Simulation summary

DFT-r2SCAN predicts that the AlRbS3(100) surface (Cc) has a surface energy γ of 0.17 J/m². DFT-r2SCAN gives Al4PbO7 (C2/c) a V/N of 13.2 A^3/atom.